DFT results

LDA gives GaCuC4N4 (space group P-43m, #215) ([111] axis strained uniaxially by +1.5%) an orientationally averaged electronic relative permittivity ε_r,∞ of 2.839, an orientationally averaged refractive index in the long-wavelength limit of 1.685 and an optical anisotropy Δn (n_e − n_o) of 0.015. Experiment gives CaSe (B1, Fm-3m) a refractive index of 2.274 (at 589 nm). Experiment gives CaSe (rock-salt, Fm-3m) an electronic permittivity of 5.04. PBEsol gives CaSe (space group P63/mmc, #194) an orientationally averaged electronic relative permittivity ε_r,∞ of 4.522, an orientationally averaged refractive index in the long-wavelength limit of 2.127 and an optical anisotropy Δn (n_e − n_o) of 0.207. HLE16 predicts that K3AgAu2Cl6 (space group C2/m) has an orientationally averaged electronic relative permittivity ε_r,∞ of 1.970 and an orientationally averaged refractive index in the long-wavelength limit of 1.403. N12 predicts that Sn3GeO8 (space group P-4m2, #115) ((110)-plane biaxial strain: +2%) has an orientationally averaged electronic relative permittivity ε_r,∞ of 4.099 and an orientationally averaged refractive index in the long-wavelength limit of 2.025. PBEsol predicts that HgCd2MgS2Se2 (space group Pm, #6) (remark: doubtful) has an orientationally averaged electronic relative permittivity ε_r,∞ of 7.254 and an orientationally averaged refractive index in the long-wavelength limit of 2.693. r²SCAN gives AlAgCs2Cl6 (space group Fm-3m, #225) (fixed Cs2KAlCl6 cell) an orientationally averaged electronic relative permittivity ε_r,∞ of 2.932, an orientationally averaged refractive index in the long-wavelength limit of 1.712 and an optical anisotropy Δn (n_e − n_o) of 0.000. PBEsol predicts that RbCsGeBr4 (space group I4mm, #107) ((110)-plane biaxial strain: -1%) (remark: doubtful) has an orientationally averaged electronic relative permittivity ε_r,∞ of 5.405 and an orientationally averaged refractive index in the long-wavelength limit of 2.325. r²SCAN predicts that InFrS2 (space group C2/c, #15) has an orientationally averaged electronic relative permittivity ε_r,∞ of 3.661 and an orientationally averaged refractive index in the long-wavelength limit of 1.913.